Calculated properties

According to HSE, La2AcMnPO3Te (P4/nmm) has a magnetic moment per atom of 0.00 Bohr magnetons per atom.
According to r²SCAN, SrVO3 (P63/mmc) (remark: the magnetic order is undecided) has a magnetic moment per atom of 0.00 Bohr magnetons per atom.
At the r2SCAN+U level, O4TiW (P2/m, monoclinic) shows a magnetic moment per atom of 0.00 Bohr magnetons per atom.
According to r2SCAN+rVV10, O4SSi (C2, monoclinic) has a magnetic moment per atom of 0.00 Bohr magnetons per atom.
According to r²SCAN, Cu2S3Si (Imm2, orthorhombic) has a magnetic moment per atom of 0.00 Bohr magnetons per atom.
According to r²SCAN, Ti4Cu8Zn3Al (Pm-3m) has a magnetic moment per atom of 0.00 Bohr magnetons per atom.
According to r²SCAN, AlBiO5Sr2 (Pc, monoclinic) has a magnetic moment per atom of 0.00 Bohr magnetons per atom.
According to r²SCAN, silver metaniobate (AgNbO3) (I41, tetragonal) has a magnetic moment per atom of 0.00 Bohr magnetons per atom.
At the r2SCAN+U level, CrCuO4Ti (P2/m, monoclinic) shows a magnetic moment per atom of 0.00 Bohr magnetons per atom.
According to r²SCAN, La3RuGe2 (Pnma) has a magnetic moment per atom of 0.00 Bohr magnetons per atom.
At the r2SCAN+U level, CaFO4SiV (C2/c, monoclinic) shows a magnetic moment per atom of 0.00 Bohr magnetons per atom.
At the r²SCAN level, Cu5Zr3 (C2/c, monoclinic) (remark: the magnetic order is undecided) shows a magnetic moment per atom of 0.00 Bohr magnetons per atom.